First-principles data

The band of the O-H stretch of hydrogen-bonded OH bonded to two Zn (one mode per cell) at the reacting site before the step O-H* + O-AlMe2* → (O)2AlMe* + CH4 (earlier: AlMe3 monomer binds at O-H and loses Me as CH4) on a-InGaZnO4 (6.9 OH/nm²) (1.2 nm² cell) was studied in GGA-PBEsol (remark: not checked against measurements; one small patch, and a learned potential made the glass; rough, from few k-points), where its IR intensity per cell summed over both in-plane directions equals 480 km/mol.
S on Si's site next to interstitial Cl in diamond cubic Si (space group Fd-3m) (in its lowest form at each charge) was studied in HSE, where its (0/+1) charge transition level above the VBM equals 0.97 eV, its pressure coefficient of the (+1/0) transition level relative to the valence band maximum equals 19 meV/GPa and its pressure coefficient of the depth of the (+1/0) charge transition level below the conduction band edge equals -37 meV/GPa.
Mn substituting for Si at the (101) twin boundary in C54 TiSi2 (substituting for Si 2.1 Å from the boundary plane, one solute atom per 0.80 nm², with a the shortest axis and c the longest) was studied in r²SCAN (remark: not checked against measurements), where its bulk-to-segregation-site energy difference for the solute, substitutional in bulk TiSi2 as reference (negative = exothermic segregation) equals -0.17 eV.
Within r²SCAN, a Hg_Ge center in argutite (GeO2) (in its lowest form at each charge) (remark: not checked against measurements) is found to have a V_rel (q = -2, EF = VBM) of 19.6 Å^3, a relaxation volume for q = -2, EF at the CBM of 3.1 Å^3, a gradient of formation energy against tensile biaxial strain, (001) plane, charge -2, p-type limit (EF at VBM) of -332 meV/% and a formation energy change per unit tensile strain under [100] uniaxial stress, q = -2, EF at the valence band maximum of -88 meV/%.
Cl on O's site in amorphous Ga-Zn oxide (Ga:Zn = 2:1) (at an O site originally bonded to Ga at 1.83 Å, Ga at 1.84 Å, Zn at 2.02 Å) was studied in HSE06 (relaxed in HSE06) (remark: a learned potential made the glass; not checked against measurements; one site in one model; includes a lasting rearrangement of the glass), where its energy change on filling the oxygen vacancy from ½Cl2 (charge 0 before and +1 after, Fermi level at the conduction band edge, negative if favourable) equals -1.57 eV.
The reaction Ti-O + NH3 → Ti-NH2 + H-O of one molecule with one Ti-O bond in glassy SrTiO3 (at one 1.98 Å bond picked for a low transition state and for a low product, with the attacked Ti bonded to 5 O, and the leaving O to 3 Ti and 1 Sr at angles of 96°, 107° and 156° to the bond) was studied in r2SCAN+rVV10 (remark: this method missed its lab check on reaction energies; a learned potential made the glass; other bonds change too; the search is unsure in glasses with a metal; the attacked bond doesn't fully break), where its energy of the product minus that of the free molecule plus the empty glass equals -0.09 eV.
Si2H6 adsorbed on Si-terminated IrSi(011) (axes b < a < c) precovered with 4.4 PF3 per nm² (1.57 nm² cell) was studied in rev-vdW-DF2, where its adsorbate net charge from Bader charge analysis equals 0.04 e, its change in work function due to adsorption equals 0.00 eV and its highest harmonic vibrational frequency of the adsorbate equals 2165 cm^-1.
Within PBE0-D3(BJ)/SMD//B3LYP-D4, the wet-etch step in which aqueous H2PO4⁻ breaks the Al-O bond of the Al2O3 cluster model Al(OH)2(H2O)-OAl(OH)2(H2O) (3 further explicit waters, etchant at 1 mol/L, a path on which the metal first binds the new group) (remark: this method missed its lab check; includes the metal's uptake of water; the metal may hold too few waters; forms with a further bridge, which can be much lower, were left out) is found to have an activation free energy ΔG‡ from the isolated reactants to TS1 at 25 °C (H transfer with formation of the Al-O bond) of -8.4 kJ/mol and a ΔG of TS2 vs. separated reactants (Al–O cleavage, 25 °C) of -28.5 kJ/mol.
the reaction SiH3CH3* → CH3* + SiH3* on Co/Si-terminated CoSi(100) precovered with 6.8 CH3 per nm² (1.17 nm² cell) was studied in harmonic transition-state theory on RPBE//rev-vdW-DF2 (remark: the layer rearranges into a higher form than its reference, and a lower one may exist), where its 300 °C reverse rate constant per site at unit coverages, log10(k/s⁻¹) equals 4.8 and its log10 γ (reaction probability per gas-phase collision with the surface, no blocking by the layer, 300 °C) equals -25.8.
Within PBEsol + non-self-consistent spin-orbit coupling on rescaled r2SCAN geometries, a free-standing 0.87 nm diameter [111] nanowire of OsSi (space group Pm-3m, cubic) (24 atoms per repeat, as Os12Si12) is found to have a density of states at the Fermi level of 0.721 states/(eV atom).
Within HSE06 ΔSCF, an O atom (bonded to 3 Al at 1.80 to 1.84 Å; 3.0 Å from the defect's centre; 1.8 Å into the amorphous Al2O3 from the interface) at an As dangling bond (backed by one Al, one Ga and one In) with O in place of the As (charge 0; 0.7 Å into the In0.5Ga0.5As from the interface) in a stack of As-terminated In0.5Ga0.5As(001)/Al2O3 heterostructure (remark: atoms' shifts narrowly missed their lab check; one small model of the interface; the alloy is an ordered stand-in) is found to have a ΔEB(O 1s) relative to the same atom in the defect-free system of -0.31 eV.
A nearest-neighbor Va_N–Hf_Si pair in beta-N4Si3 (in its lowest form at each charge) was studied in r²SCAN (remark: not checked against measurements), where its lowest principal value of the force dipole tensor at defect charge q = -1, Fermi level at the top of the valence band (positive when it dilates the crystal) equals 10.0 eV, its second-largest principal value of the elastic dipole tensor Pij at q = -1 with the Fermi level at the valence band edge (positive sign for expansion) equals 13.1 eV and its P_max(q = -1, EF = E_VBM), largest eigenvalue of the elastic dipole tensor (positive = expansion) equals 18.3 eV.
Within optB86b-vdW on r2SCAN geometries, vacancy-assisted vanadium migration in AlRh (space group Pm-3m, cubic) (on Al's site, paired with a vacancy of Al) (remark: not checked against measurements; activation energies built on it missed their lab check) is found to have a migration energy for three-dimensional diffusion of 2.72 eV and a highest saddle-point energy for solute jumps, relative to the most stable solute–vacancy pair of 2.72 eV.
Within r2SCAN+rVV10 on r2SCAN geometries, interstitial Mo in amorphous Na2Si2O5 (charge +2, Fermi level at mid-gap, mean over cells' lowest sites) (remark: not checked against measurements; a learned potential made the glass) is found to have a solution energy with respect to elemental bulk Mo of 1.99 eV and a solution energy relative to a free Mo atom of -4.00 eV.
Within r²SCAN, a Zn atom (bonded to 5 O at 1.98 to 2.25 Å) in amorphous gallium zinc oxide with an atomic Ga:Zn ratio of 1:1 (defect-free, quenched sample 4) (remark: such values missed their lab check; a learned potential made the glass) is found to have a nuclear quadrupole coupling constant C_Q of ⁶⁷Zn of 13.7 MHz and an asymmetry parameter η of the electric field gradient tensor of 0.79.
Bi on Mg's site in MgO (space group Fm-3m) (charge +3, no free-carrier scattering, 1e20 defects/cm³) was studied in HSE06 (partly with r2SCAN force constants) + T-matrix and Boltzmann transport (remark: the same calculation in r2SCAN missed its lab check on dopants that give free carriers; the defect's scattering is probably a little low), where its defect contribution to the mean phonon scattering rate at 2 THz equals 8.7 ns⁻¹, its defect contribution to the mean phonon scattering rate at 3 THz equals 130 ns⁻¹, its defect contribution to the mean phonon scattering rate at 4 THz equals 490 ns⁻¹, its defect contribution to the mean phonon scattering rate at 6 THz equals 120 ns⁻¹, its defect contribution to the mean phonon scattering rate at 8 THz equals 150 ns⁻¹ and its defect contribution to the mean phonon scattering rate at 12 THz equals 240 ns⁻¹.
Within PBEsol on HSE06 geometries, a nearest-neighbor Va_Ga–B_Ga pair in AsGa (charge -2, spin 1/2, about Cs symmetry, nucleus: Ga with 4 As at 2.45 to 2.49 Å, 6.1 Å from the atom with the most spin, mean of 2 alike) is found to have a Voronoi spin population of the atom of 0.018 electrons.
Within optB88-vdW//rev-vdW-DF2, the reaction SiF3CH3* → CH3* + SiF3* on Ni/Si-terminated NiSi(010) (axes b < a < c) (remark: the same calculation in rev-vdW-DF2 missed its lab check; only an estimate, as no saddle converged) is found to have an ETS − EIS, with the adsorbed reactant as initial state of 1.04 eV and a transition-state energy referenced to the vapor-phase reactant of 0.68 eV.
A C atom (in C5HF6O2; bonded to H and 2 C) of reacted hexafluoroacetylacetone (enol) (split into C5HF6O2 (on Hf) and H (on O)) on aminated monoclinic HfO2(001), with 3.8 bridging NH2 and 3.8 bridging OH per nm² (coverage 0.95 per nm²) was studied in HSE06 ΔSCF on r2SCAN+rVV10 geometries (remark: not checked against measurements; the surface is metastable, as it has a lower form; other products may be lower), where its C 1s binding energy minus that of C attached to H and 2 C in gas-phase hexafluoroacetylacetone equals -2.55 eV.
An O atom (bonded to 1 In, 1 Ga and 2 Zn at 1.87 to 2.18 Å) in amorphous In-Ga-Zn oxide (In:Ga:Zn = 1:1:2) (defect-free, quenched sample 7) was studied in HSE06 on r2SCAN geometries (remark: such values missed their lab check; a learned potential made the glass), where its ¹⁷O quadrupolar coupling constant C_Q equals -3.13 MHz.
Within PBEsol on HSE06 geometries, Hf on Al's site next to Zr on Al's site in α-Al2O3 (space group R-3c) (charge -1, spin 1/2, about C1 symmetry, nucleus: O with 2 Al at 1.74 to 1.82 Å, 1 Hf at 2.09 Å and 1 Zr at 2.11 Å, 2.11 Å from the atom with the most spin) is found to have an isotropic hyperfine interaction with the oxygen-17 nucleus of 2.85 MHz, an anisotropic part b of the ¹⁷O hyperfine interaction (A∥ = a_iso + 2b) of -3.75 MHz, a ¹⁷O NQCC of -2.18 MHz and a Voronoi spin population of the atom of 0.050 electrons.
A Cu_La center in hexagonal La2O3 (charge +1, spin 1/2, about C1 symmetry) was studied in PBEsol on HSE06 geometries (remark: a lower, rearranged state exists), where its net spin magnetization summed over all Cu sites equals 0.01 electrons, its net spin magnetization summed over all La sites equals -0.01 electrons and its net spin magnetization summed over all O sites equals 1.00 electrons.
Within ωB97M-V/C-PCM//B3LYP-D4, Si–C bond cleavage by aqueous NH2O⁻ in the low-k organosilicate cluster model Si(OH)2F-CH3 (3 further explicit waters, etchant at 1 mol/L, associative path) (remark: this method missed its lab check; B3LYP-D4 and ωB97M-V disagree, so the saddle may be misplaced) is found to have an overall free-energy barrier ΔG‡ (25 °C, largest climb from the reactants or any earlier minimum) of 151.6 kJ/mol and a log10 of the Eyring rate constant per bond (s⁻¹) at 25 °C and 1 M etchant of -13.8.
Within r²SCAN, an O atom (bonded to 1 In and 2 Ga; to 3 Ga without the defect; 3.27 Å from the defect) at an O vacancy holding one H (charge -1; as H on metal; the missing O was bonded to 3 Ga; nearest metals Ga at 1.5 Å, Ga at 2.1 Å, Ga at 2.4 Å, Ga at 3.7 Å and Ga at 3.8 Å) in amorphous In-Ga-Zn oxide (In:Ga:Zn = 1:4:1) (remark: such values missed their lab check; a learned potential made the glass; metals trap two of the electrons, and in HSE06 such forms are almost never as stable as charge +1) is found to have a ¹⁷O quadrupolar coupling constant C_Q of 5.50 MHz and an asymmetry parameter η of the electric field gradient tensor of 0.59.